Calculated properties

compound; case; functional; remark; standard Gibbs energy change at 25 °C [kJ/mol]
the aqueous conversion of [Sc(H3SiO4)(OH)(H2O)4]⁺ (octahedral, singlet, ligand bound by 1 O, protonated at O ×3) to [Sc(H3SiO4)(OH)(H2O)5]⁺ (pentagonal bipyramidal, singlet, ligand bound by 1 O, protonated at O ×3); "balanced by liquid water; ligand, in any protonation state: silicate"; LC-ωPBE-D3(BJ)/SMD//B3LYP-D4 with no outer waters; "not checked against measurements; a structure keeps a stray imaginary mode"; 23.7
aqueous conversion of [Sn(NO3)(OH)(H2O)] (roughly pyramidal, with the ion at the apex, singlet, ligand bound by 2 O) to [Sn(NO3)(OH)(H2O)2] (seesaw, singlet, ligand bound by 1 O); "balanced by liquid water; ligand, in any protonation state: nitrate"; LC-ωPBE-D3(BJ)/SMD//B3LYP-D4 with no outer waters; not checked against measurements; 8.5
the aqueous conversion of [Pt(SO4)2(H2O)2]²⁻ (square planar, singlet, ligand bound by 2 sulfuryl O) to [Pt(SO4)2(H2O)]²⁻ (square planar, singlet, ligand bound by 3 sulfuryl O); "balanced by liquid water; ligand, in any protonation state: sulfate"; LC-ωPBE-D3(BJ)/SMD//B3LYP-D4 with no outer waters; not checked against measurements; 7.5
aqueous conversion of [VO(C4H4O6)(H2O)3] (distorted octahedral, doublet, ligand bound by 1 alcohol O and 1 carboxyl O, protonated at alcohol O and carboxyl O) to [VO(C4H4O6)(H2O)2] (square pyramidal, doublet, ligand bound by 1 alcohol O and 1 carboxyl O, protonated at alcohol O and carboxyl O); "balanced by liquid water; ligand, in any protonation state: L-tartrate"; LC-ωPBE-D3(BJ)/SMD//B3LYP-D4 with no outer waters; not checked against measurements; -7.2
the aqueous conversion of [Pd(C5H7O2)(OH)(H2O)] (square planar, singlet, ligand bound by 2 carbonyl O) to [Pd(C5H7O2)(OH)(H2O)2] (square planar, singlet, ligand bound by 1 C); "balanced by liquid water; ligand, in any protonation state: acetylacetonate"; ωB97M-V/SMD//B3LYP-D4 with no outer waters; not checked against measurements; 27.8
aqueous conversion of [Pt(C2H4NO2)(OH)(H2O)] (square planar, singlet, ligand bound by 1 amine N and 1 carboxyl O) to [Pt(C2H4NO2)(OH)(H2O)2] (square planar, singlet, ligand bound by 1 amine N); "balanced by liquid water; ligand, in any protonation state: glycinate"; LC-ωPBE-D3(BJ)/SMD//B3LYP-D4 with no outer waters; not checked against measurements; 39.4
aqueous conversion of [ReO3(C3H3O4)(H2O)2] (distorted octahedral, singlet, ligand bound by 1 carboxyl O, protonated at carboxyl O) to [ReO3(C3H4O4)(OH)] (trigonal bipyramidal, singlet, ligand bound by 1 carboxyl O, protonated at carboxyl O ×2); "balanced by liquid water; ligand, in any protonation state: malonate"; r2SCAN-D4/SMD//B3LYP-D4 with no outer waters; not checked against measurements; -1.6
aqueous conversion of [Mo(C2H4NO2)(H2O)4]²⁺ (octahedral, quartet, ligand bound by 1 amine N and 1 carboxyl O) to [Mo(C2H5NO2)(OH)(H2O)4]²⁺ (octahedral, quartet, ligand bound by 1 carboxyl O, protonated at amine N); "balanced by liquid water; ligand, in any protonation state: glycinate"; ωB97M-V/SMD//B3LYP-D4 with 12 explicit outer waters and a learned potential's vibrations; "not checked against measurements; unsure by about 10 kJ/mol"; 6.0
aqueous conversion of [Ni(HO2)(H2O2)(O2)(H2O)3] (octahedral, quartet, ligand bound by 2 O and 1 OH, protonated at O ×2 and coordinated O) to [Ni(HO2)(H2O2)(O2)(H2O)2] (square pyramidal, doublet, ligand bound by 2 O and 1 OH, protonated at O ×2 and coordinated O); "balanced by liquid water; ligand, in any protonation state: peroxide"; r2SCAN-D4/SMD//B3LYP-D4 with no outer waters; "not checked against measurements; a ligand is largely a radical, so the oxidation state is only formal"; 34.1
aqueous conversion of [Fe(C3H2O4)(OH)(H2O)2]⁻ (trigonal bipyramidal, quintet, ligand bound by 2 carboxyl O) to [Fe(C3H2O4)(OH)(H2O)3]⁻ (trigonal bipyramidal, quintet, ligand bound by 1 carboxyl O); "balanced by liquid water; ligand, in any protonation state: malonate"; PBE0-D3(BJ)/SMD//B3LYP-D4 with no outer waters; not checked against measurements; 27.5
aqueous conversion of [Hf(C4H4O4)(OH)2(H2O)2] (octahedral, singlet, ligand bound by 2 carboxyl O) to [Hf(C4H5O4)(OH)3(H2O)2] (octahedral, singlet, ligand bound by 1 carboxyl O, protonated at carboxyl O); "balanced by liquid water; ligand, in any protonation state: succinate"; ωB97M-V/SMD//B3LYP-D4 with no outer waters; not checked against measurements; 13.3
aqueous conversion of [Ca(HSO4)(H2O)7]⁺ (square antiprismatic, singlet, ligand bound by 1 sulfuryl O, protonated at sulfuryl O) to [Ca(HSO4)(H2O)6]⁺ (dodecahedral, singlet, ligand bound by 2 sulfuryl O, protonated at sulfuryl O); "balanced by liquid water; ligand, in any protonation state: sulfate"; PBE0-D3(BJ)/SMD//B3LYP-D4 with no outer waters; not checked against measurements; 2.1